First-principles data

With rev-vdW-DF2//r2SCAN+rVV10, we obtain for the etch step F2(g) → F (on a further Si) + F (on its neighbour Si and a further Si), with the surface's Si-Si parted (the first reaction of F2 near the Si-Si back bond of (*Si)3SiF) on Si(111), with one F on each top Si atom (1.15 nm² cell) (remark: r2SCAN+rVV10 missed its lab check on barriers; another bond may react more easily) an energy barrier from the adsorbed state of 0.22 eV, a relative energy of the transition state, with the separated reactants as zero of 0.14 eV, a reverse activation energy of 5.49 eV and an effective activation energy Ea,eff (largest uphill climb from any state to a later one) of 0.22 eV.
Calculations on the reaction HfCl4 → HfCl3* + Cl* (dissociative adsorption) on bare amorphous Al2O3 (1.11 nm² cell) with rev-vdW-DF2//r2SCAN+rVV10 (remark: r2SCAN+rVV10 missed its lab check on barriers; one patch of a glass that a learned potential made) yield a reaction barrier with respect to the adsorbed initial state of 0.13 eV, an energy of the activated complex with the isolated reactants taken as zero of -2.72 eV and a reverse activation energy of 0.27 eV.